Simulation summary

DFT-r2SCAN predicts that BaIr2O6 (P-31m, No. 162) has an average phonon frequency of the Ba atoms of 82 cm^-1, an average phonon frequency of the Ir atoms of 192 cm^-1 and an average phonon frequency of the O atoms of 440 cm^-1.
HSE06 + SOC predicts that holes in Sn2P2Se6 (P21/c) has a Seebeck coefficient (1e+18 cm⁻³ doping, 600 K) of 654 μV/K, a Seebeck coefficient (1e+19 cm⁻³ doping, 600 K) of 456 μV/K, a Seebeck coefficient (1e+20 cm⁻³ doping, 600 K) of 264 μV/K and a Seebeck coefficient (1e+21 cm⁻³ doping, 600 K) of 104 μV/K.
DFT-HSE06 predicts that the Lu 4d5/2 core level of BaLu2O4 (Pnma) has a core-level binding energy referenced to the VBM of 187.75 eV.
DFT-r2SCAN predicts that SrMgAsF (P4/nmm) (at 600 K) has a median phonon group velocity (heat-carrying modes, κ_max direction) of 1.7 km/s and a median relaxation time τ of the heat carriers in the direction of maximum thermal conductivity of 2.6 ps.
DFT-r2SCAN predicts that Sr3AlHO4 (I4/mcm, No. 140) has a root mean square atomic displacement (H, ∥ c, 298 K) of 0.190 Å and a root mean square atomic displacement (H, ⊥ c, 298 K) of 0.139 Å.
DFT-r2SCAN gives VS (Cmcm, No. 63) (evaluated at temperature T = 300 K) a frequency at which the normalised accumulated lattice thermal conductivity reaches 50% of 95 cm^-1 and a frequency at which the normalised accumulated lattice thermal conductivity reaches 90% of 191 cm^-1.
r2SCAN and r2SCAN+rVV10 gives GeO2N (Pm) (remark: signs depend on the cell's orientation) a r11^el of 0.81 pm/V, a r31^el of -0.10 pm/V, a r33^el of -0.05 pm/V, a r62^el of -0.20 pm/V, a r13^el of 0.03 pm/V and a r21^el of -0.19 pm/V.
r2SCAN+rVV10 gives La3Au3Bi4 (I-43d, No. 220) (evaluated at temperature T = 300 K) a frequency below which phonons contribute 50% of κL in 100 nm grains of 30 cm^-1 and a frequency below which phonons contribute 90% of κL in 100 nm grains of 73 cm^-1.
HSE06 + SOC predicts that electrons as charge carriers in ZnBeS2 (I-42d, No. 122) has a Seebeck coefficient (1e+18 cm⁻³ doping, 600 K) of -483 μV/K, a Seebeck coefficient (1e+19 cm⁻³ doping, 600 K) of -290 μV/K, a Seebeck coefficient (1e+20 cm⁻³ doping, 600 K) of -140 μV/K and a Seebeck coefficient (1e+21 cm⁻³ doping, 600 K) of -61 μV/K.
DFT-r2SCAN predicts that SrCa2WO6 (R3) has a highest phonon frequency ω_max of 791 cm^-1, an ωLO,max at Γ of 786 cm^-1, a phonon band centre of 329 cm^-1, a Debye temperature ΘD based on the mean phonon frequency ⟨ω⟩ of 632 K, a largest gap in the phonon spectrum of 65 cm^-1 and an energy of zero-point lattice vibrations of 61.3 meV atom⁻¹.
r2SCAN + SOC predicts that electrons as charge carriers in wolframite-type ZnMoO4 has a Seebeck coefficient (1e+18 cm⁻³ doping, 900 K) of -695 μV/K, a Seebeck coefficient (1e+19 cm⁻³ doping, 900 K) of -497 μV/K, a Seebeck coefficient (1e+20 cm⁻³ doping, 900 K) of -302 μV/K and a Seebeck coefficient (1e+21 cm⁻³ doping, 900 K) of -134 μV/K.
DFT-r2SCAN predicts that LaCu2 (P6/mmm, No. 191) has a highest phonon frequency ω_max of 194 cm^-1, a phonon band centre of 113 cm^-1, a Debye temperature ΘD based on the mean phonon frequency ⟨ω⟩ of 217 K, a largest gap in the phonon spectrum of 0 cm^-1, an energy of zero-point lattice vibrations of 21.0 meV atom⁻¹ and a cV(298 K) of 0.274 kJ/(kg K).
DFT-HSE06 predicts that electrons in DyCuSn (P63/mmc) has a maximum power factor divided by relaxation time at room temperature of 0.21 ×10¹⁰ W/(m K² s), a maximum power factor divided by relaxation time at 600 K of 1.0 ×10¹⁰ W/(m K² s) and a maximum power factor divided by relaxation time at 900 K of 2.8 ×10¹⁰ W/(m K² s).
DFT-r2SCAN gives AgTeO2(NO3) (Pbcn, No. 60) a wavenumber of the most intense infrared band of 1345 cm^-1, an absolute infrared intensity of the most intense band of 1451 km/mol, a total intensity of the IR-active modes of 5243 km/mol and a max. polar LO freq. of 1412 cm^-1.
DFT-r2SCAN predicts that PbB4O7 (Pmn21) has a highest phonon frequency ω_max of 1333 cm^-1, an ωLO,max at Γ of 1333 cm^-1, a phonon band centre of 630 cm^-1, a Debye temperature ΘD based on the mean phonon frequency ⟨ω⟩ of 1209 K, a largest gap in the phonon spectrum of 0 cm^-1 and an energy of zero-point lattice vibrations of 117.2 meV atom⁻¹.
r2SCAN+U and PBEsol+U predicts that SnV4S8 (F-43m) has a wavenumber of the most intense infrared band of 271 cm^-1, an absolute infrared intensity of the most intense band of 426 km/mol, a total intensity of the IR-active modes of 2758 km/mol and a max. polar LO freq. of 407 cm^-1.